DFT results

Formula  Space group  Case  Functional  Remark  Energy relative to the P-3m1 order with 25% unlike pairs [meV/atom]
ordered Sr$_{0.5}$Ca$_{0.5}$O  P$\bar{3}$m1  P-3m1 order with 38% unlike pairs  SCAN  doubtful: it includes the strain energy of another functional's geometry  -0.452